With DFT (r2SCAN), we obtain for the recoil ejection of Ru from the surface of (0001)-oriented ruthenium with 5.3 × 10¹⁴ oxygen atoms/cm² added to its bare surface (outward normal kick, Ru site with 9 Ru-Ru and 2 Ru-O bonds to the surface, 1.21 Å down from the uppermost atom, 0.76 nm² surface cell at 0 K) a mean length of its Ru-Ru bonds to the surface (before the kick) of 2.70 Å, a mean length of its Ru-O bonds to the surface (before the kick) of 2.03 Å, a Bader charge of the kicked Ru (before the kick) of 0.44 e, a mean Bader charge of the O bonded to it (before the kick) of -0.82 e and a mean Bader charge of the Ru bonded to it (before the kick) of 0.17 e.